First-principles data

Tl2Te3 (space group Cc); r²SCAN+rVV10; elastic modulus c$_{11}$: 38.5 GPa; elastic modulus c$_{12}$: 16.7 GPa; elastic modulus c$_{13}$: 17.7 GPa; elastic modulus c$_{22}$: 34.3 GPa; elastic modulus c$_{23}$: 15.8 GPa; elastic modulus c$_{33}$: 30.6 GPa
AuCuV$_{2}$ (space group P4mm, No. 99); r2SCAN; avg. Bader vol. (V): 12.0 Å3; avg. Bader vol. (Cu): 13.3 Å3; avg. Bader vol. (Au): 20.1 Å3
CoGaRuZn (space group I$\bar{4}$m2, No. 119); r2SCAN; 4s-projected electron count per Ga site in the occupied bands: 1.2; centroid of the occupied Ga 4s PDOS (E$_{F}$ = 0): -7.46 eV; 4p-projected electron count per Ga site in the occupied bands: 2.6; centroid of the occupied Ga 4p PDOS (E$_{F}$ = 0): -3.96 eV
Y2Ni4Zn5 (space group Fmmm); r2SCAN; ⟨q$_{Bader}$⟩(Y): 1.70 e; ⟨q$_{Bader}$⟩(Ni): -0.64 e; ⟨q$_{Bader}$⟩(Zn): -0.17 e
F$_{8}$Na$_{2}$RbZr (space group P2/m, No. 10); r2SCAN; effective mass of electrons: 39.00 mₑ
Mn3Nb6O11 (space group P-3m1); r²SCAN+U; Pugh's ratio B/G: 2.55; longitudinal sound velocity v$_{L}$: 6.99 km s⁻¹; transverse wave speed c$_{T}$: 3.55 km s⁻¹; average speed of sound: 3.98 km s⁻¹; T$_{D}$: 514 K; κ$_{min}$: 1.5 W/(m·K)
HfMgNiZn (space group F$\bar{4}$3m, No. 216); r2SCAN; DOS(E$_{F}$) (with SOC): 0.53 per eV per atom; cohesive energy E$_{c}$ including the spin-orbit interaction: 3.69 eV per atom
ClK$_{6}$O$_{3}$ (space group P2$_{1}$/m, No. 11); r²SCAN+rVV10; mean atomic volume: 23.0 Å³ per atom
AcAgHg (space group P$\bar{6}$m2, No. 187); r2SCAN; unscreened plasma frequency: 4.64 eV; square root of the mean-square Fermi velocity: 6.48 ×10⁵ m/s; product of electrical resistivity ρ and carrier mean free path λ: 16.2 ×10⁻¹⁶ Ω m²; minimum plasma frequency: 3.68 eV; plasma frequency along the direction where it is highest: 5.06 eV; product of resistivity and electron mean free path along the most favourable axis: 14.2 ×10⁻¹⁶ Ω m²
Al$_{2}$V (space group I4$_{1}$/amd, No. 141); r2SCAN; unscreened Drude plasma frequency ħω_p: 2.51 eV; smallest principal Drude plasma energy ħω_p: 1.75 eV; lowest plasmon frequency: 17.78 eV; fraction of incident sunlight absorbed by an opaque specimen: 45 %; VLT (10 nm film): 29 %; width of the photon-energy range with hyperbolic dispersion: 0.00 eV
Ag$_{5}$Sn$_{3}$ (space group Cmcm, No. 63); r2SCAN; interband contribution to ε$_{2}$ at 3 eV: 8.8; interband contribution to ε$_{2}$ at 5 eV: 3.8
TlSrTiBr6 (space group Cc); r²SCAN+U+rVV10; mean atomic volume: 30.5 Å³ per atom
LaN$_{4}$Pu$_{2}$ (space group Cmc2$_{1}$, No. 36); r2SCAN; shortest Pu–N bond length: 2.02 Å; shortest La–N bond length: 2.50 Å
InO$_{24}$P$_{6}$Sb$_{3}$ (space group Pc, No. 7); r2SCAN; theoretical band gap: 3.75 eV
BaYB12 (space group P4/mmm); r2SCAN; real permittivity ε′ at 633 nm: 4.6; imaginary dielectric function ε$_{2}$(633 nm): 1.0
Cs$_{2}$CrO$_{4}$ (caesium chromate) (space group Pnma, No. 62); r2SCAN; hole effective mass along [100]: 5.0 mₑ; hole effective mass along [010]: 12 mₑ
H$_{2}$KNO$_{3}$Se (space group P2$_{1}$/c, No. 14); r²SCAN+rVV10; hole effective mass along [010]: 10 mₑ; effective mass of holes in a direction inclined at 2° to [101]: 13 mₑ; effective mass of holes in a direction inclined at 5° to [10$\bar{1}$]: 40 mₑ
InS$_{2}$Sc (space group R$\bar{3}$m, No. 166); r2SCAN; avg. Bader vol. (Sc): 10.2 Å3; avg. Bader vol. (In): 25.9 Å3; avg. Bader vol. (S): 27.3 Å3
Ba$_{2}$CaPd$_{9}$ (space group R$\bar{3}$m, No. 166); r2SCAN (remark: metallic, and in good metals electrons carry most of the heat); Pugh's ratio B/G: 3.13; longitudinal sound velocity v$_{L}$: 3.95 km s⁻¹; transverse wave speed c$_{T}$: 1.87 km s⁻¹; average speed of sound: 2.10 km s⁻¹; T$_{D}$: 232 K; κ$_{min}$: 0.59 W/(m·K)
Al$_{4}$Nb$_{5}$ (space group P6$_{3}$/mcm, No. 193); r2SCAN; 4d-projected electron count per Nb site in the occupied bands: 4.4; centroid of the occupied Nb 4d PDOS (E$_{F}$ = 0): -2.02 eV; 3p-projected electron count per Al site in the occupied bands: 2.1; centroid of the occupied Al 3p PDOS (E$_{F}$ = 0): -2.72 eV
Sc5CoPd4 (space group P4/mmm); r2SCAN; theoretical band gap: 0.00 eV
InScY (space group I4mm, No. 107); r2SCAN; unscreened plasma frequency: 3.01 eV; square root of the mean-square Fermi velocity: 4.25 ×10⁵ m/s; product of electrical resistivity ρ and carrier mean free path λ: 24.7 ×10⁻¹⁶ Ω m²; minimum plasma frequency: 0.96 eV; plasma frequency along the direction where it is highest: 3.62 eV; product of resistivity and electron mean free path along the most favourable axis: 17.2 ×10⁻¹⁶ Ω m²
Ti6Mn5Fe (space group Immm); r2SCAN; worst-axis ρ$_{0λ}$: 10.6 ×10⁻¹⁶ Ω m²; transport spin polarization P$_{t}$: -28 %
Y2GaSe (space group R-3m); r2SCAN; ΔH$_{f}$: -1.37 eV per atom